compound	symmetry	system	method	remark	result
Ru5Ge	Cmmm	applied [001]–[100] shear of +3%	DFT-r2SCAN	-	density of states within about 0.2 eV of the Fermi level 1.044 states/eV per atom; energy relative to the unstrained cell 7.674 meV/atom; shear stress 5.881 GPa
Ru2Ni3	Immm	-	PET-OMat-S (machine-learned potential)	-	shear modulus (Hill average) 101.3 GPa; Young's modulus (Hill average) 264.9 GPa; Poisson's ratio (Hill average) 0.307; longitudinal speed of sound in a polycrystal 5.900 km/s; transverse speed of sound in a polycrystal 3.113 km/s; elastic Debye temperature 452.4 K
CuSiO3	Pmma	-0.8% equibiaxial strain in (001)	rev-vdW-DF2	not the ground state	net moment 0.20 μB per atom
PuGa	I4/mmm	uniaxial [110] strain of +2.25%	DFT (LDA)	doubtful: it relaxed to a cell whose proportions differ from the given one's by over 8%	density of states within about 0.2 eV of the Fermi level 1.991 states/eV per atom; spin polarisation near the Fermi level 61.92 %; largest spin moment on one atom 4.651 μB; energy relative to the unstrained cell 2.961 meV/atom; uniaxial stress, positive in tension 2.011 GPa
MgGe2O5	Cmcm	-	rigid-ion Morse (force field)	-	bulk modulus 182 GPa
Ca2MoO5	C2	-	SevenNet-0 (machine-learned potential)	-	lowest optical phonon at the zone centre (negative if imaginary) 149.0 cm⁻¹
Al2GeSe	I-42d	under an applied pressure of 4 GPa	DFT-PBEsol	-	bulk modulus 77 GPa
In5GaAlAs7	R3m	-	PET-MAD-S 1.6 (machine-learned potential)	-	shear modulus (Hill average) 29.01 GPa; Young's modulus (Hill average) 76.18 GPa; elastic constant C11 101.7 GPa; elastic constant C12 50.14 GPa; elastic constant C13 50.71 GPa; elastic constant C33 105.1 GPa
CoIrCuZn	F-43m	-	DFT-r2SCAN	-	volume 12.8 Å³ per atom
Hf6AlGa2N3	C2/m	-	DFT-PBEsol	-	lowest optical phonon at the zone centre (negative if imaginary) 86.91 cm⁻¹
ordered BeGeP1.5As0.5	C2	-	DFT-PBEsol	doubtful	static permittivity 12.5
Co2AuSn	P4/mmm	-	DFT (LDA)	without LO-TO splitting	top optical phonon 246 cm⁻¹
Cs2RbFe2F7	I4/mmm	-	PBE+U	-	net moment 0.00 μB per atom
Lu5IrIn4	P4/mmm	using the Sc5IrIn4 cell parameters	DFT-r2SCAN	-	density of states within about 0.2 eV of the Fermi level 0.645 states/eV per atom
CaSbO3	R-3	-	DFT-PBEsol	-	shear modulus (Hill average) 57.79 GPa; Young's modulus (Hill average) 150.8 GPa; elastic constant C11 240.2 GPa; elastic constant C12 117.7 GPa; elastic constant C13 79.88 GPa
AlPSiS	P3m1	-	rev-vdW-DF2	without LO-TO splitting	top optical phonon 518 cm⁻¹